{"formula": "Cd₅SSe₂Te₂", "sg": "Imm2", "xc": "PBEsol", "atomic volume [Å3/atom]": 24}
{"formula": "Ni₂NH", "sg": "P4̄m2", "case": "at p = 4 GPa", "xc": "BLYP", "atomic volume [Å3/atom]": 9}
{"formula": "MnWO4", "sg": "P2/c", "case": "spins alternating (001) planes", "xc": "PBEsol", "net magnetic moment μ [Bohr magnetons per atom]": 0.0}
{"formula": "TaZrSe₃Te", "sg": "P3m1", "xc": "MS2", "near-Fermi-level density of states (DOS, window half-width ≈ 0.2 eV) [states/eV per atom]": 0.597}
{"formula": "Ba₃LaCr₂O₈", "sg": "Amm2", "xc": "PBE+U", "a [Å]": 5.640, "length of lattice vector b [Å]": 5.658, "c-axis lattice parameter [Å]": 13.02}
{"formula": "YCuOS", "sg": "Pmm2", "xc": "PBEsol", "remark": "without LO-TO splitting", "maximum zone-center phonon frequency (no LO-TO splitting) [cm-1]": 481}
{"formula": "CsCaI₂Br", "sg": "Pmmm", "case": "(001) biaxial strain, ε = -1%", "xc": "PBEsol", "a [Å]": 4.426, "length of lattice vector b [Å]": 5.492, "c-axis lattice parameter [Å]": 8.295, "density [g/cm^3]": 4.173, "average nearest-neighbor distance [Å]": 3.155, "shortest Br nearest-neighbour distance [Å]": 2.746, "measured": "CsCaI2Br (phase not stated): density 3.9 g/cm³ (single crystal, Eu-doped)"}
{"formula": "As", "case": "sheet", "xc": "PET-OMat-S (machine-learned potential)", "minimum optical phonon frequency ω_min at the Γ point (imaginary modes negative) [cm-1]": 236.0}
{"formula": "Sb₂Te₃", "case": "2D form", "xc": "PBE", "electron affinity (EA) [eV]": 4.4}
{"formula": "HfTi3O8", "sg": "Cm", "case": "-3.6% biaxial strain in the (001) plane, other dimensions held", "xc": "GFN1-xTB (tight binding)", "remark": "doubtful", "effective mass of electrons [mₑ]": 2.34}
{"formula": "LuTaO₄", "sg": "P4̄m2", "case": "at p = 4.5 GPa", "xc": "r2SCAN", "calculated band-gap energy [eV]": 2.4}
{"formula": "Li4AsH", "sg": "I41/a", "xc": "PBEsol", "effective mass of electrons [mₑ]": 0.30}
{"formula": "Al₃PAsSb", "sg": "Cm", "xc": "PBEsol", "ΔEf [eV per atom]": -0.3}
{"formula": "Sn₃S₂Se₄", "case": "2D form", "xc": "optB88-vdW", "remark": "doubtful", "VBM depth below vacuum [eV]": 6.2}
{"formula": "InBN₂", "sg": "P6̄2m", "xc": "SevenNet-0 (machine-learned potential)", "remark": "doubtful: it includes the strain energy of another functional's geometry", "ΔEf [eV per atom]": -0.1}
{"formula": "half-Heusler MgCuBi", "xc": "r2SCAN", "atomic volume [Å3/atom]": 22}
{"formula": "CoAg₃", "sg": "R3̄m", "xc": "MACE-MPA-0 (machine-learned potential)", "G_Hill [GPa]": 31.78, "aggregate Young's modulus Y (VRH) [GPa]": 86.10, "C11 [GPa]": 170.1, "C12 [GPa]": 88.84, "C13 [GPa]": 56.58, "C33 [GPa]": 152.2}
{"formula": "SrTlMnO₃", "sg": "Cmce", "xc": "PBE+U", "atomic volume [Å3/atom]": 17}
{"formula": "CdSnO₃", "sg": "R32", "case": "(112̄0) biaxial strain, ε = -1.6%", "xc": "PBEsol", "total energy per atom referenced to zero strain [meV per atom]": 4.430, "average in-plane stress (σxx + σyy)/2 (tensile > 0) [GPa]": -3.268}
{"formula": "Fe₂Co₇Pt", "sg": "P3m1", "xc": "EAM (force field)", "remark": "without LO-TO splitting", "maximum zone-center phonon frequency (no LO-TO splitting) [cm-1]": 309}
{"formula": "InGa2N3", "sg": "Cm", "case": "-2% biaxial strain in the (100) plane", "xc": "SevenNet-0 (machine-learned potential)", "total energy per atom referenced to zero strain [meV per atom]": 8.666, "average in-plane stress (σxx + σyy)/2 (tensile > 0) [GPa]": -5.376}
{"formula": "wurtzite ZnO", "sg": "P6₃mc", "xc": "SevenNet-0 (machine-learned potential)", "C44 [GPa]": 34.86, "Poisson's ratio νH in the Hill approximation": 0.369, "polycrystalline longitudinal sound velocity [km s⁻¹]": 5.832, "polycrystalline transverse sound velocity [km s⁻¹]": 2.655, "elastic Debye temperature θD [K]": 384.9, "measured": "C44 42.5 GPa (hexagonal (6mm), single crystal), Poisson's ratio 0.351 (ceramic, 298 K, 0.5% porosity), longitudinal speed of sound 6350 m/s, or 6.35 km/s, transverse speed of sound 2945 m/s (wurtzite), Debye temperature 400 K (wurtzite, 300 K)"}
{"formula": "Ba2FeNbO6", "sg": "P4/mmm", "case": "+3% biaxial strain in the (001) plane", "xc": "PBEsol", "remark": "not the ground state", "near-Fermi-level density of states (DOS, window half-width ≈ 0.2 eV) [states/eV per atom]": 0.276, "spin polarization near the Fermi level [%]": -30.78, "max. atomic spin moment ms [μB]": 3.400, "total energy per atom referenced to zero strain [meV per atom]": 19.19, "average in-plane stress (σxx + σyy)/2 (tensile > 0) [GPa]": 7.829}
{"formula": "HfNbC2", "sg": "P-6m2", "xc": "AM05", "near-Fermi-level density of states (DOS, window half-width ≈ 0.2 eV) [states/eV per atom]": 0.707, "Fermi-surface average of vF [10⁵ m/s]": 2.982}
{"formula": "Ba2Au3Bi3O8", "sg": "R32", "xc": "PBE", "calculated band-gap energy [eV]": 0.0}
{"formula": "Ag₂Y", "sg": "Fd3̄m", "xc": "LDA", "density [g/cm^3]": 8.500, "average nearest-neighbor distance [Å]": 2.920, "a [Å]": 7.809, "average of the 6 shortest interatomic distances from the Ag site [Å]": 2.761}
{"formula": "zinc-blende InSb", "sg": "F-43m", "xc": "PBEsol", "a [Å]": 6.520, "density [g/cm^3]": 5.671, "average nearest-neighbor distance [Å]": 2.823, "measured": "a = 6.479 Å (298 K), density 5.775 g/cm³ (cubic, 300 K)"}
{"formula": "GaAl7P8", "sg": "Pm", "case": "+2% uniaxial strain along [010], other dimensions held", "xc": "LDA", "mh* (harmonic average over directions) [mₑ]": 0.398}
{"formula": "MnMoGe2", "sg": "P21", "case": "-1% biaxial strain in the (001) plane", "xc": "PBE", "a [Å]": 4.884, "length of lattice vector b [Å]": 4.833, "c-axis lattice parameter [Å]": 4.980, "density [g/cm^3]": 8.367, "average nearest-neighbor distance [Å]": 2.485, "shortest Ge nearest-neighbour distance [Å]": 2.471}
{"formula": "KNb₂VO₇", "sg": "Pmc2₁", "xc": "r2SCAN", "net magnetic moment μ [Bohr magnetons per atom]": 0.2}
{"formula": "HfGeSi₄N₈", "sg": "I4̄", "xc": "GFN1-xTB (tight binding)", "remark": "doubtful", "mh* (harmonic average over directions) [mₑ]": 6.503}
{"formula": "Ba₃Al₂Si₂", "sg": "Immm", "xc": "rVV10", "near-Fermi-level density of states (DOS, window half-width ≈ 0.2 eV) [states/eV per atom]": 0.522}